DFT results

| crystal | space group | case | functional | remark | formation energy [eV/atom] | measured |
|---|---|---|---|---|---|---|
| FePt₂Ni | No. 47 | - | DFT (PBEsol) | doubtful: it includes the strain energy of another functional's geometry | -0.16 | - |
| InGaZnO₄ | No. 74 | relaxed from Imma structure 1 | DFT (PBE) | doubtful: it includes the strain energy of another functional's geometry | -1.60 | - |
| MgPbAs₂ | No. 156 | - | DFT (PBEsol) | - | -0.07 | - |
| beta-Mg3As2 | P-3m1 | - | SevenNet-l3i5 (machine-learned potential) | - | -0.61 | Mg3As2 (cubic, Ia-3): formation enthalpy -421 kJ/mol |
| ordered LaSe₀.₇₅S₀.₂₅ | No. 221 | - | DFT (PBE) | - | -2.02 | - |
| WAsI | No. 187 | - | PET-OMat-S (machine-learned potential) | doubtful: it includes the strain energy of another functional's geometry | 0.51 | - |
| CrFe₃ | No. 123 | - | DFT (PBE) | doubtful | 0.09 | - |
| W₂SSe₂Te | No. 156 | - | DFT-LDA | - | -0.56 | - |
| Ge₂HfN₄ | No. 160 | - | revPBE | doubtful: it includes the strain energy of another functional's geometry | -0.35 | - |
| TiNbN₂ | No. 123 | - | DFT (PBEsol) | - | -1.58 | - |
| Ta₄WMo₃N₈ | No. 12 | - | DFT-LDA | doubtful: it includes the strain energy of another functional's geometry | -1.33 | - |
| Co₃VAlO₆ | No. 8 | - | PBE+U | - | -1.91 | - |
| ordered GaTe₀.₅Se₀.₅ | No. 69 | - | MACE-MPA-0 (machine-learned potential) | - | -0.35 | - |
| ordered Si₀.₅Ge₂.₅P₄ | No. 6 | - | PET-OMat-S (machine-learned potential) | - | 0.19 | - |
| LiNbO₂S | No. 9 | - | SevenNet-l3i5 (machine-learned potential) | - | -1.86 | - |
| RbOs₂S₆ | No. 227 | - | DFT (PBEsol) | - | -0.11 | - |
| Nb2GeSn | P-6m2 | - | DFT (PBEsol) | - | 1.04 | - |
| Ti3Mo3Si4 | Amm2 | - | PET-MAD-S 1.6 (machine-learned potential) | - | -0.65 | - |
| PtCoB₂ | No. 31 | - | RPBE | doubtful: it includes the strain energy of another functional's geometry | -0.12 | - |
| BaAu₂PAs | No. 107 | - | DFT (PBEsol) | - | -0.51 | - |
| GaAl2N3 | Cm | Cm order with 44% unlike pairs | DFT (r2SCAN) | doubtful: it includes the strain energy of another functional's geometry | -1.35 | - |
| HfSi₇C₈ | No. 6 | - | DFT (r2SCAN) | - | -0.25 | - |
| Ga₆Se₂Te₇ | No. 12 | - | DFT-LDA | doubtful: it includes the strain energy of another functional's geometry | -0.24 | - |
| Sn₄S₄SeTe₃ | No. 6 | - | r2SCAN+D3(BJ) | - | -0.18 | - |